DFT results

BaSb2B2O7 (#155) | GGA-PBEsol | hole mass (harmonic mean over directions): 1.037 m_e | shear modulus (Hill average): 19.35 GPa | Young's modulus (Hill average): 53.83 GPa | elastic constant C11: 152.6 GPa | elastic constant C12: 87.57 GPa | elastic constant C13: 49.53 GPa
BaSr3Sb2O (#107) | TASK | hole mass (harmonic mean over directions): 0.375 m_e
SnPt2Se6 (#162), two-dimensional crystal, 2 monolayers | rev-vdW-DF2 (remark: doubtful) | hole mass (harmonic mean over directions): 1.026 m_e
ordered Hf0.75Ti0.25SSe (#8), two-dimensional crystal, 2 monolayers | rVV10 (remark: doubtful: the gap is so narrow that the bands may be inverted) | hole mass (harmonic mean over directions): 0.181 m_e
Mo3Se2S2Te2 (#8) | vdW-DF2 | hole mass (harmonic mean over directions): 1.111 m_e | energy of mixing from Mo3S4Te2 and Mo3Se4Te2 in the Cm structure: 8.819 meV/atom
PbCd3SSe3 (Pmm2) | GGA-PBEsol | hole mass (harmonic mean over directions): 0.836 m_e
Sc4N2Se3 (#12) | GGA-PBEsol (remark: doubtful) | hole mass (harmonic mean over directions): 0.675 m_e
ordered CoPTe0.625Se0.375 (#1) | HSEsol | hole mass (harmonic mean over directions): 0.373 m_e | energy of mixing from CoPSe and CoPTe in the Pbca structure: 21.59 meV/atom
ordered Cs0.25Rb0.75ScS2 (#160) | SG4 (remark: doubtful) | hole mass (harmonic mean over directions): 0.546 m_e
ZrSn3S8 (#8) | r²SCAN+D3(BJ) (remark: doubtful) | hole mass (harmonic mean over directions): 0.922 m_e
NiSe4S2F2 (#8) | BEEF-vdW | hole mass (harmonic mean over directions): 0.917 m_e
KGeO6I (#149) | LDA (remark: doubtful) | hole mass (harmonic mean over directions): 5.093 m_e